{"formula": "Ba5Sb2OSe", "sg": "P4/mmm", "xc": "MACE-MPA-0 (machine-learned potential)", "atomic volume [Å³/atom]": 38.0}
{"formula": "WScBaNaO6", "sg": "F-43m", "xc": "MACE-MPA-0 (machine-learned potential)", "isotropic aggregate VP [km/s]": 6.384, "isotropic aggregate VS [km/s]": 3.586, "elastic Debye temperature θD [K]": 497.4}
{"formula": "Sn2Ta2S7Se", "sg": "P3m1", "case": "+1.5% uniaxial strain along [11-20], other dimensions held", "xc": "r2SCAN+D3(BJ)", "remark": "without LO-TO splitting", "maximum zone-center phonon frequency (no LO-TO splitting) [1/cm]": 381}
{"formula": "Be4Si3CN8", "sg": "C2", "case": "-3.6% uniaxial strain along [001], other dimensions held", "xc": "DFT-r2SCAN", "remark": "without LO-TO splitting", "maximum zone-center phonon frequency (no LO-TO splitting) [1/cm]": 1099}
{"formula": "Mg4Cd2S5O", "sg": "Cm", "xc": "DFT-HSE06", "calculated Eg [eV]": 2.27}
{"formula": "SnPt8", "sg": "I4/mmm", "xc": "DFT-HSE06", "atomic volume [Å³/atom]": 15.5}
{"formula": "Ru3MoGe2", "sg": "P4/mmm", "xc": "DFT-HSE06", "density of states within about 0.2 eV of the Fermi energy [states/eV per atom]": 0.381, "VRH shear modulus G [GPa]": 102.0, "Hill-averaged Young's modulus [GPa]": 272.9, "elastic modulus C11 [GPa]": 489.4, "elastic modulus C12 [GPa]": 140.2, "elastic modulus C13 [GPa]": 206.4}
{"formula": "ScTi5", "sg": "P-62m", "xc": "DFT-HSE06", "density of states within about 0.2 eV of the Fermi energy [states/eV per atom]": 0.565}